Simulation summary

PtAl in P213, free-standing 0.8 nm diameter [110] nanowire, 24 atoms per repeat, as Al12Pt12, 300 K, current along the wire; RPBE on rescaled r2SCAN geometries (remark: not checked against measurements); ballistic conductance at -0.2 eV relative to the Fermi level: 3.27 G₀; ballistic conductance at -0.1 eV relative to the Fermi level: 2.41 G₀; ballistic conductance at +0.1 eV relative to the Fermi level: 2.26 G₀; ballistic conductance at +0.2 eV relative to the Fermi level: 2.68 G₀